## isolated Rh adatom at an Co-alloyed B-type step edge on Rh(111) (Co in alternate edge sites)
r2SCAN+rVV10 results
remark: this method missed its lab check on barriers; the added element's arrangement is assumed
E_a for hopping on the upper terrace: 0.194 eV
E_d for hopping along the lower side of the step edge: 0.607 eV
downhill hopping barrier across the step, from the upper edge: 0.681 eV
ΔE_ES for the hopping mechanism, E_TS(descent) − E_TS(terrace): 0.377 eV
interlayer diffusion barrier by the exchange (push-out) mechanism, from the upper step edge: 0.035 eV
ESB for descent by exchange (descent transition state relative to terrace transition state): -0.269 eV

## single Ir adatom at an Ni-substituted A-type step of Ir(111), with every second edge atom replaced by Ni
r2SCAN+rVV10 results
remark: this method missed its lab check on barriers; the adatom is metastable, as it's lower once it enters or rearranges the surface; the slab's magnetism may be an artefact; the added element's arrangement is assumed
E_a for hopping on the upper terrace: 0.472 eV
E_d for hopping along the lower side of the step edge: 1.404 eV
downhill hopping barrier across the step, from the upper edge: 0.704 eV
ΔE_ES for the hopping mechanism, E_TS(descent) − E_TS(terrace): 0.200 eV
interlayer diffusion barrier by the exchange (push-out) mechanism, from the upper step edge: 0.032 eV
ESB for descent by exchange (descent transition state relative to terrace transition state): -0.471 eV

## a single Ru adatom at a B step (with a triangular microfacet), with Sb in every third site of its edge, of Ru(0001)
RPBE results
remark: the same calculation in r2SCAN+rVV10 missed its lab check on barriers; the adatom is metastable, as it's lower once it enters or rearranges the surface; it may sink or react before it hops; functionals disagree on its spin; the added element's arrangement is assumed
E_a for hopping on the upper terrace: 0.797 eV
E_d for hopping along the lower side of the step edge: 0.806 eV
downhill hopping barrier across the step, from the upper edge: 0.690 eV
ΔE_ES for the hopping mechanism, E_TS(descent) − E_TS(terrace): 0.364 eV
interlayer diffusion barrier by the exchange (push-out) mechanism, from the upper step edge: 0.559 eV
ESB for descent by exchange (descent transition state relative to terrace transition state): 0.233 eV

## isolated Cu adatom at an Ag-alloyed B-type step edge on Cu(111) (Ag in alternate edge sites)
RPBE results
remark: the same calculation in r2SCAN+rVV10 missed its lab check on barriers; the adatom is metastable, as it's lower once it enters or rearranges the surface; the added element's arrangement is assumed
E_a for hopping on the upper terrace: 0.061 eV
E_d for hopping along the lower side of the step edge: 0.464 eV
downhill hopping barrier across the step, from the upper edge: 0.555 eV
ΔE_ES for the hopping mechanism, E_TS(descent) − E_TS(terrace): 0.430 eV
interlayer diffusion barrier by the exchange (push-out) mechanism, from the upper step edge: 0.123 eV
ESB for descent by exchange (descent transition state relative to terrace transition state): -0.001 eV

## lone molybdenum adatom at a close-packed step on Mo(110) whose edge has germanium in every second site
r2SCAN+rVV10 results
remark: this method missed its lab check on barriers; the adatom is metastable, as it's lower once it enters or rearranges the surface; the slab's magnetism may be an artefact; the added element's arrangement is assumed
E_a for hopping on the upper terrace: 0.616 eV
E_d for hopping along the lower side of the step edge: 0.706 eV
downhill hopping barrier across the step, from the upper edge: 1.664 eV
ΔE_ES for the hopping mechanism, E_TS(descent) − E_TS(terrace): 1.950 eV
ESB for descent by exchange (descent transition state relative to terrace transition state): 0.797 eV